Simulation summary

crystal  space group  method  remark  highest zone-center phonon [cm⁻¹]
AlNbO4  P2/c  MACE-MPA-0+D3(BJ) (machine-learned potential)  without LO-TO splitting  797
Cd2Hg2ZnS5  Cm  Stillinger-Weber (force field)  without LO-TO splitting  426
Ba2PtGa  R3m  PET-OMAD-S (machine-learned potential)  without LO-TO splitting  170
Ga2Al2NP3  R3m  SevenNet-0+D3(BJ) (machine-learned potential)  without LO-TO splitting  664
CoNiCu2  R3m  EAM (force field)  without LO-TO splitting  303
NiAgAl3  R3m  EAM (force field)  without LO-TO splitting  290
TiMnRhGe  F-43m  PET-OMat-S (machine-learned potential)  without LO-TO splitting  251
EuZnSbF  P4/nmm  DFT (PBEsol)  without LO-TO splitting  245
Na2AgPO4  I-42m  DFT (PBEsol)  without LO-TO splitting  967
Fe3Al2  Fdd2  MACE-MPA-0 (machine-learned potential)  without LO-TO splitting  330
Sc3Rh2In3  P-62m  PET-OMAD-S (machine-learned potential)  without LO-TO splitting  235
HfPd5In4  P4/mmm  DFT (PBEsol)  without LO-TO splitting  164
HfTi2O  Cmmm  SevenNet-l3i5 (machine-learned potential)  without LO-TO splitting  460
Sc3Ru2NiSn3  P-62m  PET-OMat-S (machine-learned potential)  without LO-TO splitting  226
PdCo2Ge2  P4/mbm  DFT (PBEsol)  without LO-TO splitting  319
YSc2CuAl3Ge2  Amm2  PET-MAD-S 1.6 (machine-learned potential)  without LO-TO splitting  345
MgAg2GeSe4  I-4  r2SCAN meta-GGA  without LO-TO splitting  279
Nb2MoNi  P4/mmm  DFT (PBEsol)  without LO-TO splitting  251
Tl5BiTe4  C2/m  DFT (PBEsol)  without LO-TO splitting  109
La3Bi2Se  P-3m1  DFT (PBEsol)  without LO-TO splitting  151
Ti6Ru5Ir  Immm  MACE-MPA-0 (machine-learned potential)  without LO-TO splitting  310
BaPt2InSn  P2_1/m  DFT (PBEsol)  without LO-TO splitting  177
NiAl5  P-3m1  DFT (PBEsol)  without LO-TO splitting  343
TaSi2C3  Cmc2_1  DFT (PBEsol)  without LO-TO splitting  831